{"compound": "the reaction WF* + H* → W* + HF* on Si-terminated tetragonal WSi2(112)", "method": "rev-vdW-DF2", "remark": "a much lower path may exist", "transition-state W–F bond length for the bond being broken [Å]": 3.25, "fluorine-hydrogen distance in the activated complex (bond being formed) [Å]": 1.22, "ν‡ (magnitude of the imaginary frequency, fixed slab) [cm-1]": 1105, "net QTAIM charge on the adsorbate in the transition state [e]": -0.51, "change in forward activation energy on including zero-point energy [eV]": -0.11}